First-principles data

We ran HSE06 on r2SCAN geometries on an H atom (neighbours Zn at 1.58 Å (which has 2 O), In at 2.15 Å (5 O), In at 2.42 Å (4 O); nearest O at 2.51 and 2.52 Å) at an O vacancy with one H 2.0 Å away (charge -1; as H on metal; the missing O was bonded to 1 In and 3 Zn; the metals nearest to the vacant site are In at 1.6 Å, Zn at 1.9 Å, Zn at 2.1 Å, Zn at 2.6 Å and Zn at 3.3 Å) in amorphous In-Zn oxide (In:Zn = 1:1) (remark: such values missed their lab check, which had only other elements; a learned potential made the glass; it may ionize in a larger cell; metals trap two of the electrons, and in HSE06 such forms are almost never as stable as charge +1) and found that its ²H quadrupole coupling C_Q (eQV_zz/h) is 0.073 MHz and its ηQ is 0.11.

We ran r2SCAN on an O atom (bonded to 3 In; 2.57 Å from the defect) at an O vacancy holding one H (charge +1; as H on metal; the missing O was bonded to 3 In and 1 Zn; nearest metals In at 2.2 Å, In at 2.3 Å, Zn at 2.7 Å, In at 2.7 Å and Zn at 3.6 Å) in amorphous In-Ga-Zn oxide (In:Ga:Zn = 10:1:1) (remark: such values missed their lab check; a learned potential made the glass) and found that its oxygen-17 quadrupolar coupling C_Q is 4.14 MHz and its ηQ is 0.27.

We ran r2SCAN on an O atom (neighbours In at 2.09 Å (which has 6 O), In at 2.12 Å (6 O), In at 2.19 Å (5 O); 3.82 Å from the defect) at interstitial H (charge -1; as H on metal; nearest metals In at 1.9 Å, In at 2.1 Å, In at 2.9 Å, In at 3.3 Å and In at 3.4 Å) in non-crystalline In₂O₃ (remark: not checked against measurements; a learned potential made the glass; usually not the lowest form at this charge; without the cell's charged background, about 0.2 eV higher per unit of positive charge; with the core hole its sign may differ) and found that its ΔEB(O 1s, initial state) with respect to the pristine-film O average is -0.63 eV and its initial-state ΔBE(O 1s) vs. the same atom without the defect is -0.44 eV.

We ran r2SCAN+rVV10 on an antiparallel bilayer of GaSe-type AlSe on ZrS2 with its upper layer shifted 5/12 of the cell's long diagonal from AbC CbbC stacking (sites lettered from the bottom, anions in capitals, strained to a common lattice, AbC AccA is at 1/3) (remark: not checked against measurements) and found that its energy relative to AbC AccA stacking is 8.54 meV per unit cell, its van der Waals gap (distance between facing atomic planes) is 3.241 Å and its out-of-plane potential difference (top minus bottom, in vacuum) is 84.4 mV.

We ran r2SCAN with a full core hole on an O atom (of a hydroxyl; neighbours Ga at 2.01 Å (which has 5 O), In at 2.18 Å (6 O), In at 2.38 Å (6 O); H at 0.972 Å; 0.97 Å from the defect) at interstitial H (charge +1; as a hydroxyl; nearest metals Ga at 2.5 Å, In at 2.6 Å, In at 2.8 Å, In at 2.8 Å and In at 3.1 Å) in amorphous oxide with a metal composition of In:Ga:Zn = 2:3:1 (1 eV broadening, energy scale calibrated to ZnO's measured peak) (remark: not checked against measurements; a learned potential made the glass) and found that its maximum cross-section σ_max of the 1st of 2 O K-edge absorption peaks is 1.60 Mb and its σ_peak (O K-edge, 2nd of 2 peaks) is 0.93 Mb.

We ran BEEF-vdW on rev-vdW-DF2 geometries on an ordered monolayer of the aminosilane C15H35NSi (O-H* + R-SiMe2(NMe2) → O-SiMe2R* + HNMe2, R = undecyl) on OH-saturated 4H-SiC(0001), each outermost Si carrying one OH (remark: this kind of calculation missed its lab check; on the hexagonally stacked one of this polytype's two terraces; at one density or more, the reference surface relaxed to a lower form) and found that its surface density that minimises the energy per adsorbed molecule (2.04, 2.44 and 3.05 compared) is 2.04 molecules/nm².

We ran r2SCAN+rVV10 on Fe_4 on clean W-terminated WC(0001) (lowest flat-lying form) and found that its r_min(Fe-Fe) within the cluster is 2.64 Å, its shortest bond length to surface W is 2.46 Å, its overall charge state of the cluster from Bader charge analysis is -0.30 e, its total Hirshfeld spin moment of the cluster is 11.9 μ_B and its adhesion energy of the cluster to the support, without cluster relaxation energy (positive = attractive) is 12.64 eV.

We ran HSE06 on r2SCAN geometries on a Zn atom (bonded to 3 O and 1 H; to 4 O without the defect; 1.90 Å from the defect) at an O vacancy with one H 4.1 Å away (charge -1; as H on metal; the missing O was bonded to 2 Ga and 1 Zn; the metals nearest to the vacant site are Zn at 1.3 Å, Ga at 1.4 Å, Ga at 2.5 Å, Ga at 3.3 Å and Ga at 3.7 Å) in amorphous gallium-zinc oxide (2:1 Ga:Zn) (remark: such values missed their lab check; a learned potential made the glass; metals trap two of the electrons; includes a lasting rearrangement of the glass) and found that its electric quadrupole interaction constant C_Q(⁶⁷Zn) is 37.5 MHz.

When a Si atom (bonded to 3 Si at 2.39 to 2.44 Å; 0.0 Å from the defect's centre; 0.2 Å into the Si from the Si/SiO2 interface at the channel's upper face) at a Si dangling bond (backed by three Si) (charge -1; 0.2 Å into the Si from the Si/SiO2 interface at the channel's upper face) in a stack of Hf₀.₅Zr₀.₅O₂/SiO₂/Si(001) is calculated with HSE06 ΔSCF (remark: atoms' shifts narrowly missed their lab check; one small model of the interface; the frozen core made Si's shifts 12% too large in test molecules), the ΔEB(Si 2p) referenced to the mean EB inside the Si without the defect is -1.25 eV.

When Hf₀.₅Zr₀.₅O₂ (Pca2₁) doped with Sn at 6.25% of the cation sublattice ((001) film at +2% biaxial strain, one quasi-random Hf15Zr15Sn2O64 cell, uniform polarization reversal with the polar and spacer layers swapping roles) is calculated with r2SCAN+rVV10, the volume per cation site (TS) is 34.71 Å^3 and the calculated VBM–CBM gap (at the transition state) is 4.49 eV.

When F migration by the interstitial mechanism in Re (P63/mmc) (in the fastest direction, along [001], under 1 bar of F2, as if the solution stayed dilute and no compound formed) is calculated with r2SCAN + harmonic transition-state theory (remark: not checked against measurements; reaching this path from the most stable site may cost more), the log10 P (permeability in atoms/m/s, T = 100 °C) is -19.4, the log10 P (permeability in atoms/m/s, T = 400 °C) is -2.9 and the log10 P (permeability in atoms/m/s, T = 800 °C) is 4.8.

We ran r2SCAN on a free-standing 0.57 nm diameter [100] nanowire of OsSi (Pm-3m) (6 atoms per repeat, as Os3Si3) (remark: magnetic here, unlike the bulk, perhaps spuriously; functionals differ widely on its moments; its moments gain little, and may vanish with more k-points) and found that its density of states at the Fermi level is 0.512 states/(eV atom).

We ran r2SCAN on vacancy-mediated migration of Rh in niobium silicide NbSi₂ (P6₂22, No. 180) (on Nb's site, paired with a vacancy of Nb) and found that its Bader charge on Rh in the most stable configuration is -0.73 e, its magnetic moment of Rh in the lowest-energy state is 0 μ_B, its defect relaxation volume in the ground state is -9.8 Å^3, its closest Rh-Si contact in the lowest-energy structure is 2.56 Å and its closest Rh-Nb contact in the lowest-energy structure is 3.20 Å.

When an O atom (neighbours Zn at 1.87 Å (which has 3 O), Ga at 1.88 Å (4 O), In at 2.01 Å (5 O); 4.05 Å from the defect) at an O vacancy holding one H (charge 0; as H on metal; the missing O was bonded to 2 In, 1 Ga and 1 Zn; nearest metals Ga at 1.8 Å, In at 2.0 Å, In at 2.5 Å, Zn at 2.6 Å and In at 3.2 Å) in low-density amorphous InGaZnO₄ (5.53 g/cm³) is calculated with LAK on r2SCAN geometries (remark: a learned potential made the glass; this form is never the stable one in HSE06), the spin-up minus spin-down s-electron count in the atomic PAW sphere is 0.005 electrons and the p component of the local spin magnetization in the PAW sphere is 0.067 electrons.

When the product-side complex on the gas-phase ligand-exchange pathway from IrCl₃ + SiH(CH₃)₃ to IrHCl₂ + SiCl(CH₃)₃ (triplet) is calculated with PW6B95-D3(BJ)//ωB97X-D3(BJ) (remark: not checked against measurements; a run didn't converge; strong spin-orbit coupling is left out), the H − H(separated reactants) at 298 K is -162.4 kJ mol⁻¹.

We ran G0W0@ωB97X-D3(BJ)//ωB97X-D3(BJ) on gaseous LiCp (name: (cyclopentadienyl)lithium) and found that its electron binding energy of occupied level 1, numbered downward from the highest with degenerate levels taken together is 8.1 eV.

We ran PBEsol on the band of the O-H stretch of hydrogen-bonded OH bonded to two Al and Ti (the lower in wavenumber of 2 such; one mode per cell) at the reacting site after the step O-SiMe3* + TiCl4 → O-TiCl3* + SiMe3Cl (earlier: SiMe3(NMe2) binds at O-H and loses NMe2 as HNMe2) on hydroxyl-covered (0001) face of alpha-Al₂O₃ with 15.3 bridged OH groups/nm² (1.4 nm² cell) (remark: not checked against measurements; the product may have lower forms) and found that its IIR per cell (E ⊥ surface) is 2.1 km/mol.

We ran RPBE//r2SCAN+rVV10 on the reaction O-H* + HfCp(NMe2)3 → O-Hf(C5H5)(NMe2)2* + HNMe2 (first ligand exchange) on amorphous HfO₂ with 6.7 × 10¹⁴ OH groups/cm² (1.19 nm² cell) (remark: not checked against measurements; includes a rearrangement of the surface; one patch of a glass that a learned potential made) and found that its energy of adsorption of the unreacted species (exothermic taken as negative) is 0.31 eV.

We ran r2SCAN on r2SCAN+rVV10 geometries on a surface N atom (bonded to 3 Al, and to Si of the adsorbate; 0.1 Å above the adsorbate-free surface's top heavy atom) beside reacted SiH3(NiPr2) (split into C6H16NSi (on Al and N) and H (on Al)) on bare, unpassivated (10-10) AlN (coverage 1.08 per nm²) (remark: other products may be lower) and found that its Bader effective charge of nitrogen in the ground state is -2.38 e and its Bader charge on core-ionised N, counting the hole's positive charge is -1.78 e.

We ran r2SCAN+rVV10 on the band of the C-C stretch of CH bonded to two C and Ru (mixed with the bend of CH bonded to two C and Ru; the higher in wavenumber of 2 such; 2 modes per cell) at the reacting site before the step O-Ru(C5H5)* + H2O → O-Ru(OH)* + CpH (earlier: RuCp2 binds at O-H and loses Cp as CpH) on (101)-oriented alpha-cristobalite SiO₂ with 4.9 Q3 Si-OH surface sites per nm² (1.6 nm² cell) and found that its average interatomic distance in the bonds that stretch is 1.436 Å, its Cartesian force constant of the bonded pair projected onto the bond axis is 27.5 eV/Å² and its contribution of the assigned motion to the band is 80 %.

When a Zn atom (bonded to 3 O; to 4 O without the defect; 1.89 Å from the defect) at an O vacancy (charge 0; the missing O was bonded to 1 Ga and 3 Zn; nearest metals Zn at 1.6 Å, Zn at 1.6 Å, Zn at 1.9 Å, Ga at 2.2 Å and Ga at 3.2 Å) in amorphous gallium-zinc oxide (1:1 Ga:Zn) is calculated with LAK on r2SCAN geometries (remark: such values missed their lab check; a learned potential made the glass), the electric quadrupole interaction constant C_Q(⁶⁷Zn) is 7.3 MHz.

When a Si atom (bonded to 2 O at 1.66 to 1.76 Å, 1 N at 1.93 Å and 1 Ti at 2.56 Å; 2.9 Å from the defect's centre; 2.0 Å into the amorphous SiO2 from the electrode's outer plane) at H on O's site (2.0 Å into the amorphous SiO2 from the electrode's outer plane) in a stack of amorphous SiO2 between TiN(001) electrodes with 1.7 more O per nm² is calculated with PBEsol ΔSCF on r2SCAN geometries (remark: atoms' shifts narrowly missed their lab check; one small model of the interface; the frozen core made Si's shifts 12% too large in test molecules), the Si 2p core-level shift (CLS) referenced to the same atom in the defect-free cell is -1.39 eV, the initial-state component of the Si 2p CLS vs. the same atom in the defect-free cell is -0.73 eV and the final-state relaxation contribution to the Si 2p BE shift vs. the same atom with no defect is -0.66 eV.

We ran rev-vdW-DF2 on ScCp2Cl adsorbed on Al/Sc-terminated Al3Sc(111) precovered with 15.3 Al per nm² (2.03 nm² cell) (remark: the surface itself rearranges; the layer rearranges into a higher form than its reference, and a lower one may exist) and found that its shortest interfacial Sc–Al bond, adsorbate Sc to surface Al is 2.97 Å, its shortest interfacial Cl–Al bond, adsorbate Cl to surface Al is 2.26 Å, its longest scandium-carbon bond length in the adsorbate is 2.51 Å, its maximum C-C bond length within the adsorbate is 1.42 Å and its intra-adsorbate Sc–Cl bond length is 2.65 Å.

We ran optB88-vdW//rev-vdW-DF2 on TiBr₄ on the CH₃CH(CH₂)CH₃-modified Al₃Ti(110) slab (aluminum termination, initial CH₃CH(CH₂)CH₃ surface density 3.6 per nm²) (1.4 nm² cell) (remark: the same calculation in rev-vdW-DF2 missed its lab check on clean surfaces; the program warned about an electronic state; an adsorbed state may be short-lived; it binds differently on the clean surface) and found that its adsorption energy relative to that on the clean surface (positive = destabilized) is 1.40 eV.